DFT results

DFT-PBEsol predicts that NbMnCoGa (No. 216) has a unit cell dimension a of 5.873 Å.
DFT-r2SCAN predicts that a Zr-on-Ti substitution (14-fold site) in Ti2Sn (No. 194) (1 out of 24) has a unit cell dimension a of 4.744 Å, a c lattice constant of 5.638 Å, a doped-site bond distance d_avg, averaged over the 14 nearest neighbours of 3.063 Å and a relative change in volume per atom of 0.911 %.
DFT-r2SCAN gives a Co-on-Rh substitution in BiRhF6 (No. 148) (1 out of 4) a unit cell dimension a of 5.241 Å, a c lattice constant of 14.82 Å, a doped-site bond distance d_avg, averaged over the 6 nearest neighbours of 1.939 Å and a relative change in volume per atom of -0.482 %.
DFT-HSE06 predicts that a Sb-on-S substitution (5-fold site) in SrSnS3 (No. 63) (1 out of 18) has a unit cell dimension a of 3.861 Å, a b-axis length of 12.84 Å, a c lattice constant of 9.554 Å, a doped-site bond distance d_avg, averaged over the 2 nearest neighbours of 2.812 Å and a relative change in volume per atom of 3.151 %.
DFT-PBEsol gives a (100)-cut slab of Cs3Rb2I5 (approximately 8 Å thick, {211} in cubic notation) a unit cell dimension a of 5.304 Å, a b-axis length of 13.01 Å, a mean nearest-neighbor separation of 3.528 Å and a thickness d from the bottommost to the topmost atom of 5.944 Å.
DFT-PBEsol predicts that a Fe-on-Ti substitution in titanium disulphide (No. 141) (1 out of 8) has a unit cell dimension a of 6.761 Å, a c lattice constant of 9.472 Å, a doped-site bond distance d_avg, averaged over the 6 nearest neighbours of 2.300 Å and a relative change in volume per atom of -2.436 %.
DFT-r2SCAN gives La3Rh2In3 (C2/m) a unit cell dimension a of 16.87 Å, a b-axis length of 4.849 Å, a c lattice constant of 5.181 Å, a crystal density of 7.680 g cm⁻³, a mean nearest-neighbor separation of 2.844 Å and a conventional unit cell angle β of 99.32 °.
DFT-r2SCAN gives Cu2Sn (No. 129) a unit cell dimension a of 3.904 Å and a c lattice constant of 6.178 Å.
DFT-r2SCAN gives a Si-on-P substitution (site 3 of 3) in In2NP (No. 8) (1 out of 9) a unit cell dimension a of 14.36 Å, a b-axis length of 3.816 Å, a c lattice constant of 9.228 Å, a doped-site bond distance d_avg, averaged over the 4 nearest neighbours of 2.528 Å and a relative change in volume per atom of 0.296 %.
DFT-r2SCAN predicts that Ti2MoCo (Fm-3m) has a unit cell dimension a of 6.094 Å.
DFT-r2SCAN predicts that a Zn-on-Cu substitution in chalcopyrite CuBSe2 (1 out of 10) has a unit cell dimension a of 5.301 Å, a c lattice constant of 9.698 Å, a doped-site bond distance d_avg, averaged over the 4 nearest neighbours of 2.436 Å and a relative change in volume per atom of 0.803 %.
r2SCAN+D3(BJ) predicts that In4Se3S (No. 156) has a unit cell dimension a of 3.987 Å and a c lattice constant of 16.72 Å.